We ran rigid-ion Morse (force field) on BaO (#176) and found that its energy difference ΔE with respect to the P63/mmc phase is 338.9 meV per atom.
When VIr3 (Pmmn) is calculated with HSE (remark: doubtful: it includes the strain energy of another functional's geometry), the energy difference ΔE with respect to the P63/mmc phase is 70.43 meV per atom.
When Ti2InN (#160) is calculated with optB88-vdW (remark: doubtful: it includes the strain energy of another functional's geometry), the energy difference ΔE with respect to the P63/mmc phase is 26.32 meV per atom.
When AuSn (#221) is calculated with HISS (remark: doubtful: it includes the strain energy of another functional's geometry), the energy difference ΔE with respect to the P63/mmc phase is 210.7 meV per atom.
We ran PET-OMat-S (machine-learned potential) on LaAl3 (#59) and found that its energy difference ΔE with respect to the P63/mmc phase is 37.68 meV per atom.
When ZrAs (#194) (NiAs-type input structure) is calculated with WC (remark: doubtful: it includes the strain energy of another functional's geometry), the energy difference ΔE with respect to the P63/mmc phase is 82.41 meV per atom.
When zinc-blende BN is calculated with DFT-LDA, the energy difference ΔE with respect to the P63/mmc phase is -64.67 meV per atom.
When MgCN2 (#166) is calculated with DFT-LDA (remark: doubtful: it includes the strain energy of another functional's geometry), the energy difference ΔE with respect to the P63/mmc phase is -0.81 meV per atom.
We ran LDA+U on delafossite CuGaO2 (R-3m) (remark: doubtful: it includes the strain energy of another functional's geometry) and found that its energy difference ΔE with respect to the P63/mmc phase is -0.07 meV per atom.